crystal	symmetry	case	theory	calculated band gap [eV]	measured
Al6MoO12	R-3	-	hybrid DFT (HSE06)	3.93	-
InGaZnO4	R3m	-	DFT (r2SCAN)	1.77	InGaZnO4 (R-3m): band gap = 3.5 eV (single crystal)
C10H10O2S2	C2/c, no. 15	(010)-plane biaxial strain: -1.5%	DD-r²SCANH	6.31	-
BaCaAl4Se4Te4	C222, no. 21	-0.75% [010] uniaxial strain	hybrid DFT (HSE06)	2.84	-
In3Ga3P2As4	P3m1, no. 156	-	hybrid DFT (HSE06)	0.84	-
AlB4NP4	R3m, no. 160	at 5 GPa	DFT (LDA)	0.00	-
Sc2FeAl4Ga2	I4/mmm, no. 139	-	PBEsol+DMFT	0.00	-
SbAs3Te6	P21/m, no. 11	(001)-plane biaxial strain: +1.2%	r²SCAN0	1.42	-
In5Ga3Se8	P3m1, no. 156	+1% [11-20] uniaxial strain	HSE06@PBE	1.03	-
Fe2In	P-3m1, no. 164	in the Fe2Al lattice	DFT (LDA)	0.00	-
Sc2AsSb	P4/mmm	P2/m order with 67% unlike pairs	optPBE-vdW	0.00	-
S	P3221, no. 154	+1% [0001] uniaxial strain	HSE06+D3	3.32	unstrained S (Fddd): band gap = 2.65 eV (298 K)